Calculated properties

[Cu(H$_{2}$O)$_{6}$]3+ in water, triplet state, octahedral geometry by B3LYP-D4/C-PCM with 12 explicit outer waters (remark: a species often fell apart among outer waters) => average Cu–O$_{w}$ bond distance 2.000 Å, number of H-bonds donated by the solute to the outer waters 12, number of hydrogen bonds accepted from outer-sphere water molecules 1